Calculated properties

O_3≡Si• defect near the SiO2/Si(001) interface (model 2), 2.6 Å into the amorphous SiO2 from interface 1, total charge +1, reaction: Si-H → bare Si + H on a nearby anion by r²SCAN (remark: one path at one site in one model; the same calculation in HSE06 missed its lab check) → transition-state energy relative to the neutral passivated site and a hole at the Si valence-band maximum 3.70 eV
amorphous SiO2 with an OH coverage of 4.1 nm⁻², etch step (*O)3SiF + HF(g) + HF(g) → (*O)2SiF2 + *OH + HF(g) (HF breaking the Si-O back bond, with a second HF as the proton's relay), site with one Si atom initially bonded to one F (1.59 Å) and three O (1.60, 1.62, 1.63 Å), 1.45 nm² surface cell by RPBE//r2SCAN+rVV10 (remark: not checked against measurements; a better way to the gas may need less; one patch of a glass that a learned potential made; one site of one small amorphous model; the reference surface relaxed to a lower form; the surface is metastable, as it has a lower form) → E_des of the gaseous product 0.19 eV
substitutional fluorine impurity (F_O) in amorphous In-Ga-Zn-O of composition In:Ga:Zn = 1:1:2, original local environment of the O site: 2 In at 2.04 and 2.17 Å, 2 Zn at 2.07 and 2.10 Å by HISS (remark: a learned potential made the glass; not checked against measurements; one site in one model) → O vacancy filling energy relative to ½F2 (q = 0 empty, q = +1 filled, EF at the CBM, negative if exothermic) -4.15 eV
trinickel silicide [#221], vacancy-mediated niobium diffusion, on the Ni sublattice, in a pair with one Ni vacancy by r²SCAN (remark: this method missed its lab check; an upper bound) → diffusion activation energy at constant vacancy concentration 0.71 eV
subsurface interstitial F under the Mo/Si-terminated tetragonal MoSi2(110) surface, the most weakly bound atom of an adsorbed layer of 5.6 F atoms/nm² (3 per cell), with the others left on the surface, most stable site 2.15 to 4.3 Å deep by rev-vdW-DF2 (remark: run without spin, though it may be magnetic; metastable, as a structure with a displaced host atom lies over 1 eV lower) → signed vertical distance of F above the clean slab's top atoms -2.78 Å, shortest F–Si distance 1.91 Å, shortest F–Mo distance 2.15 Å, d(F–F) to the nearest other atom of the adlayer 5.37 Å, QTAIM charge of F -0.88 e
zinc-blende CdTe [F-43m], Ta on Cd's site, net spin 0 μB at charge +3 and 1 μB at charge +2 by r²SCAN (remark: such barriers missed their lab check, and real ones can be far lower) → Marcus barrier for electron capture in charge state +3 0.80 eV, classical thermal barrier for hole capture from the 1D configuration-coordinate model, starting charge state +2 0.03 eV, Marcus-theory energy barrier to hole capture, initial charge +2 0.03 eV
InP [F-43m], cleavage on the (111) plane, cut between atomic planes 2.56 Å apart, with In outermost on one side and P on the other by r2SCAN+rVV10 on r2SCAN geometries (remark: not checked against measurements) → peak cohesive stress in unrelaxed cleavage, approximated by the stress at r2SCAN's peak-stress opening 16.3 GPa
CH3C(CH2)NH2 on Al-terminated NiAl(100) by rev-vdW-DF2 (remark: this method missed its lab check) → adsorption energy ΔE_ads (exothermic negative) -2.58 eV, energy of formation from CH4(g), NH3(g) and H2(g) 0.66 eV
Hf-alloyed BaZrO3 perovskite with 4 Hf on the Zr sublattice per 8 formula units, one SQS supercell relaxed to zero stress, P2/m symmetry, apc ≤ bpc ≤ cpc, monodomain, fixed-strain response at T = 0 K by GGA-PBEsol (remark: not checked against measurements; its symmetry isn't settled) → ΔD/(ε0 ΔE) along b between E = ±1 MV/cm 49.2, ΔPb from 0 to 1 MV/cm (E ∥ b) 4.27 μC cm⁻², ESD at 1 MV/cm along b 2.13 J/cm³
V_O plus 2 N replacing 2 neighboring O, near the a-HfO2/a-In2O3 heterointerface, 1.0 Å into the a-HfO2 from interface 1 by HSE (remark: one site in one model; involves a charge at which two N have bonded as N2 or its anion; the defect moves or rebonds away from this site; this method missed its lab check) → isotropic N-14 hyperfine coupling constant of the atom with the largest spin density, charge state +3 15.9 MHz
unsaturated bond on a Ga atom bonded to three As atoms, close to the interface of HfO2 on GaAs(110), 1.0 Å into the GaAs from interface 2, the lower (110) face of GaAs against HfO2, total charge 0, reaction: Ga• + HCl → Ga-Cl + H by HSE (remark: one path at one site in one model; the released atom ends up bonded, not free; an end point may not be fully relaxed; not checked against measurements) → energy change from the isolated neutral dangling bond and gaseous HCl to the initial state 1.24 eV, ΔETS vs. DB⁰ + HCl(g) 1.60 eV, energy of the final state with respect to the neutral dangling bond plus free HCl 0.26 eV
hexagonal lanthana [#164], nearest-neighbor Y(La)–Y(La) pair, charge -1, spin 1/2, about C1 symmetry, nucleus: La with 7 O at 2.36 to 2.89 Å, 3.73 Å from the atom with the most spin by r2SCAN on HSE06 geometries (remark: the defect's images may have set the spin's place; the isotropic part lacks core polarization) → isotropic part of the ¹³⁹La hyperfine tensor -13.2 MHz, anisotropic HF constant b of ¹³⁹La (defined by A∥ = a + 2b) 3.08 MHz
bare Ta(110), surface Ta atom (bonded to 2 H and 10 Ta, and to C and Si of the adsorbate; 0.2 Å above the adsorbate-free surface's top heavy atom) beside the adsorbed product of the step SiHMe3 → SiMe3* + H*, coverage 0.81 per nm² by PBEsol ΔSCF on r2SCAN+rVV10 geometries (remark: its lab check passed, but had no case like this; the product may have lower forms) → EB(Ta 4f7/2) (EF = 0, calibrated to one experimental line) 22.24 eV, binding energy offset of the tantalum 4f7/2 photoemission peak from the substrate's own peak 0.67 eV
the gas-phase oxidative addition Mo(C6H6)(CO)2 + CH3CH2I → Mo(C2H5)(C6H6)I(CO)2 by r2SCAN-D4//ωB97X-D3(BJ) (remark: the same calculation in ωB97M-V missed its lab check on transition metals' reaction enthalpies; the path may end in a higher isomer of the product) → enthalpy of reaction at 298 K -139.8 kJ mol⁻¹
monoclinic HfO2 [P21/c], Ba on Hf's site next to Ti on Hf's site, charge -1, spin 1/2, about C1 symmetry, nucleus: Ba with 8 O at 2.37 to 3.14 Å, part of the defect, 4.39 Å from the atom with the most spin by PBEsol on HSE06 geometries (remark: this charge is never the stable one; the isotropic part lacks core polarization) → isotropic ¹³⁷Ba hyperfine coupling a 48.9 MHz, anisotropic ¹³⁷Ba hyperfine parameter b (A∥ = a + 2b) 18.0 MHz
wurtzite ZnO [P63mc], Ru on Zn's site, net spin 5 μB at charge +1 and 4 μB at charge 0 by r²SCAN (remark: one charge would lose its carrier to a band; such values missed their lab check) → structural relaxation energy of the q = +1 state from the atomic positions of the q = 0 state 0.85 eV, SHR in charge state +1, from the geometry of charge state 0 37, effective phonon energy at charge +1, +1/0 configuration coordinate 19 meV, effective phonon energy at charge 0, +1/0 configuration coordinate 18 meV, spectral width of the emission at T = 0 K (h⁺ capture, initial q = 0) 0.37 eV